Computed values

Formula & Case & Functional & Remark & log10 of the reaction rate per free site (s⁻¹) from the gas at 1 Torr and 25 °C & log10 of the reaction rate per free site (s⁻¹) from the gas at 1 Torr and 250 °C & log10 of the reaction rate per free site (s⁻¹) from the gas at 1 Torr and 600 °C & log10 of the rate coefficient in s⁻¹ for crossing the activation barrier from the adsorbed state, 25 °C & log10 of the rate coefficient in s⁻¹ for crossing the activation barrier from the adsorbed state, 250 °C \\
\hline
Si(111) capped by a monolayer of H, one on each topmost Si & etch step (*Si)SiH2Cl + H2O(g) → *SiH + SiH2Cl(OH)(g) (H2O breaking the last Si-Si back bond), 1.15 nm² supercell & transition-state theory on r2SCAN+rVV10 & this method missed its lab check on barriers & -16.0 & -8.2 & -3.9 & -9.7 & -0.9 \\